Task: estimate the r2SCAN+U result for triclinic CuP4O11 [P-1].
Answer: nearest-neighbour bond length d(P–O) 1.45 Å and nearest-neighbour bond length d(Cu–O) 1.94 Å

Q: What does HSE06 give for Ca4Ti4O11 [P1]?
A: The highest Ti on-site moment magnitude within atom-centered spheres is 0.69 μ_B.

Q: What does r2SCAN give for MoNiAu2 [P4mm]?
A: The per-atom electron population of the occupied Mo(4d) states is 5.3, the band center ε_4d − EF of occupied Mo states is -2.70 eV, the per-atom electron population of the occupied Ni(3d) states is 8.8, the band center ε_3d − EF of occupied Ni states is -1.96 eV, the per-atom electron population of the occupied Au(5d) states is 9.7 and the band center ε_5d − EF of occupied Au states is -4.78 eV.

Task: estimate the r2SCAN+U+rVV10 shifted to the HSE06 gap result for Pm2MnCl8 [C2/m].
Answer: static refractive index n(0) 1.87, high-frequency dielectric constant 3.49, index of refraction at 589 nm 1.90, long-wavelength birefringence 0.087, birefringence at 589 nm 0.094 and Abbe value 36

Task: estimate the r2SCAN result for rhombohedral BaPbF6 [R-3].
Answer: dE_g/dP -14.3 meV/GPa, calculated volume deformation potential of the band gap aV 0.61 eV, calculated logarithmic volume derivative of the minimum direct bandgap 1.04 eV and modulus of hydrostatic compression 42.5 GPa

Task: estimate the r2SCAN result for ZrAg5 [C2/m].
Answer: elastic tensor component C11 171 GPa, elastic tensor component C12 72.2 GPa, elastic tensor component C13 73.1 GPa, elastic tensor component C22 149 GPa, elastic tensor component C23 94.3 GPa and elastic tensor component C33 155 GPa

Q: What does r2SCAN give for monoclinic V2IrGe [P21/m]?
A: The average volume of vanadium atoms by Bader partitioning is 10.3 Å³, the average volume of iridium atoms by Bader partitioning is 19.9 Å³ and the average volume of germanium atoms by Bader partitioning is 14.7 Å³.

Q: What does HSE06 give for tetragonal Cs2NbCl4F2 [I4/mmm]?
A: The calculated VBM–CBM gap is 2.57 eV.

Q: What does r2SCAN give for Zr5In3Se [P63/mcm]?
A: The N(EF) is 0.61 per eV per atom.

Q: What does r2SCAN give for HfCoIn [Cmcm]?
A: The ε2^inter(3 eV) is 17 and the ε2^inter(5 eV) is 10.

Q: What does r2SCAN give for tetragonal Y4PdZn3 [P4/mmm]?
A: The 450 nm reflectance is 43 %, the 550 nm reflectance is 46 %, the 633 nm reflectance is 51 % and the 650 nm reflectance is 52 %.

Task: estimate the r2SCAN+rVV10 result for monoclinic La6SiSe2S3 [C2/m].
Answer: mean imaginary part of the interband dielectric function from 800 to 2500 nm 10

Task: estimate the r2SCAN shifted to the HSE06 gap result for LiSr3Be3(BO3)3F4 [R3m].
Answer: energy at which direct absorption first reaches 1 per micrometre 7.81 eV, calculated absorption threshold measured from the band-gap energy 1.02 eV, energy at which direct absorption first reaches 10 per micrometre 8.59 eV, direct contribution to the absorption coefficient at 589 nm 0.00 per μm and maximum theoretical PV efficiency for a 0.5-micrometer-thick absorber (direct absorption only) 0.0 %

Task: estimate the r2SCAN+rVV10 result for monoclinic NaICl4 [C2/c].
Answer: volume per atom 29.5 Å3/atom

Q: What does r2SCAN+rVV10 give for orthorhombic RbCuPaTe3 [Cmcm]?
A: The formation enthalpy is -0.98 eV atom⁻¹.

Task: estimate the r2SCAN+rVV10 result for monoclinic C12H16N2O4Se [C2].
Answer: DOS effective mass md* of the conduction band 2.1 mₑ, effective DOS Nc (T = 300 K) 7.8e+19 cm⁻³, CB1–CB2 separation 0.15 eV, hole effective mass mh* 4.4 mₑ, effective hole mass for density of states calculations 4.8 mₑ and Nv at 300 K 2.7e+20 cm⁻³

Task: estimate the r2SCAN+rVV10 result for trigonal SrCaAu2Bi2 [P-3m1].
Answer: ħω_p (intraband, unscreened) 1.55 eV, lowest unscreened intraband plasma energy over electric-field directions 0.67 eV, lowest plasmon energy ħω_pl 11.15 eV, solar absorptance of an opaque sample 50 %, T_vis of a 10 nm film 15 % and width of the photon-energy range with hyperbolic dispersion 0.00 eV

Task: estimate the r2SCAN result for rhombohedral Sc4NiIrCu2 [R-3m].
Answer: ε2^inter(0.5 eV) 97, ε2^inter(0.75 eV) 31, ε2^inter(1 eV) 12, ε2^inter(1.25 eV) 7.3, ε2^inter(1.5 eV) 8.9 and ε2^inter(2 eV) 10

Q: What does r2SCAN+rVV10 give for the 119Sn Mössbauer spectrum of Na3Tl3SnI8 [R-3m]?
A: The tin isomer shift referenced to SnO2 or CaSnO3 is 4.07 mm/s, the quadrupole splitting ΔEQ of Sn is -0.02 mm/s, the Vzz at the Sn nucleus is 0.25 ×10²¹ V/m² and the EFG asymmetry parameter η at the Sn site is 0.00.

Task: estimate the r2SCAN+rVV10 result for monoclinic Rb2HoYS4 [P2/m] (remark: 4f levels left out).
Answer: calculated lowest direct bandgap 2.63 eV

Task: estimate the r2SCAN result for Tm8CoIn3 [P63mc].
Answer: volume per atom 25.6 Å3/atom

Q: What does r2SCAN give for monoclinic Na9LuSi4S12 [C2]?
A: The effective electron mass in the c direction is 1.8 mₑ, the electron effective mass along the b axis is 2.2 mₑ and the conduction-band effective mass along the bc-plane normal is 6.3 mₑ.

Task: estimate the r2SCAN result for orthorhombic LaCo5P2 [Immm].
Answer: log-log slope of magnetic moment versus volume 8.86 and modulus of hydrostatic compression 131 GPa

Task: estimate the r2SCAN result for rhombohedral GeSe [R3m].
Answer: per-atom electron population of the occupied Ge(4s) states 1.9, Ge 4s-band center vs. VBM (occupied states) -7.27 eV, per-atom electron population of the occupied Ge(4p) states 2.0, per-atom electron population of the occupied Se(4p) states 4.3 and Se 4p-band center vs. VBM (occupied states) -3.59 eV